First-principles data

| Compound | Symmetry | System | Theory | Remark | Result |
|---|---|---|---|---|---|
| AgPt6Zr | P4/mmm | -1.2% biaxial strain in the (001) plane | DFT-r2SCAN | - | density of states within about 0.2 eV of the Fermi level 0.795 states/eV per atom; energy relative to the unstrained cell 3.800 meV/atom; mean in-plane stress, positive in tension -3.340 GPa |
| Ni7Mn | P-6m2 | - | DFT-HSE06 | - | density of states within about 0.2 eV of the Fermi level 0.350 states/eV per atom; spin polarisation near the Fermi level -44.44 %; largest spin moment on one atom 3.932 μB |
| Y4Pt3Ga | Pmm2 | -2% biaxial strain in the (001) plane | HISS+SOC | - | density of states within about 0.2 eV of the Fermi level 0.572 states/eV per atom; energy relative to the unstrained cell 7.615 meV/atom; mean in-plane stress, positive in tension -2.641 GPa |
| ZnPt4Cr | P4/mmm | - | rev-vdW-DF2 | not the ground state | density of states within about 0.2 eV of the Fermi level 0.711 states/eV per atom; spin polarisation near the Fermi level 7.72 %; largest spin moment on one atom 0.377 μB |
| Ni3Pt2Si4 | P3m1 | - | WC | - | density of states within about 0.2 eV of the Fermi level 0.482 states/eV per atom |
| Ag7Pt | Fm-3m | - | DFT-PBEsol | - | density of states within about 0.2 eV of the Fermi level 0.233 states/eV per atom |
| PtCo2Ti3Si3 | Cm | - | GAM | - | density of states within about 0.2 eV of the Fermi level 0.721 states/eV per atom |
| Ir2CoMoZr2Si3 | Amm2 | - | DFT-PBEsol | - | density of states within about 0.2 eV of the Fermi level 0.687 states/eV per atom; spin polarisation near the Fermi level -0.22 %; largest spin moment on one atom 0.172 μB |
| PtIrBaO6 | P312 | +1% biaxial strain in the (0001) plane | DFT (LDA) | - | density of states within about 0.2 eV of the Fermi level 0.647 states/eV per atom; spin polarisation near the Fermi level -5.61 %; largest spin moment on one atom 0.723 μB |
| Y2TaAs3O | Immm | - | DFT (LDA) | - | density of states within about 0.2 eV of the Fermi level 0.176 states/eV per atom |
| Al2Sr3Ge2 | Immm | -1.5% biaxial strain in the (100) plane | DFT-r2SCAN | - | density of states within about 0.2 eV of the Fermi level 0.265 states/eV per atom; energy relative to the unstrained cell 4.476 meV/atom; mean in-plane stress, positive in tension -1.620 GPa |
| AlPd2Pt | Fmmm | -1% uniaxial strain along [100] | DFT-r2SCAN | - | density of states within about 0.2 eV of the Fermi level 0.570 states/eV per atom; energy relative to the unstrained cell 0.267 meV/atom; uniaxial stress, positive in tension -0.490 GPa |
| dimolybdenum nitride | P42/mnm | on the lattice of V2N | N12-SX | - | density of states within about 0.2 eV of the Fermi level 0.347 states/eV per atom |
| Sn4Pd2Sc3 | P-6 | - | rev-vdW-DF2 | - | density of states within about 0.2 eV of the Fermi level 0.765 states/eV per atom |
| FeAlSi2 | Cmcm | +1.5% uniaxial strain along [001] | DFT-PBEsol | - | density of states within about 0.2 eV of the Fermi level 0.371 states/eV per atom; energy relative to the unstrained cell 1.987 meV/atom; uniaxial stress, positive in tension 3.417 GPa |
| IrLi5O4 | C2/m | - | WC | - | density of states within about 0.2 eV of the Fermi level 0.435 states/eV per atom; spin polarisation near the Fermi level -98.66 %; largest spin moment on one atom 1.243 μB |